DFT results

Compound & Case & Functional & Remark & Isotropic ¹⁷O hyperfine constant a_iso [MHz] & Principal ¹⁷O HFCC (smallest in magnitude) [MHz] & ¹⁷O hyperfine principal value (intermediate in magnitude) [MHz] & Oxygen-17 principal hyperfine parameter A of largest magnitude [MHz] \\
\hline
amorphous InGaZnO4 of low density (4.75 g/cm³) & O atom (neighbours Ga at 1.85 Å (which has 4 O), Zn at 1.91 Å (3 O), Ga at 1.92 Å (3 O); 3.11 Å from the defect) at an O vacancy holding two H (charge +1; as H2; the missing O was bonded to 1 Ga and 2 Zn; nearest metals Ga at 1.8 Å, Zn at 2.6 Å, Zn at 2.8 Å, In at 3.1 Å and Ga at 3.7 Å) & LAK on r2SCAN geometries & not checked against measurements; a learned potential made the glass; the structure isn't a minimum in HSE06; this form is never the stable one in HSE06 & -101 & -88.0 & -88.0 & -127 \\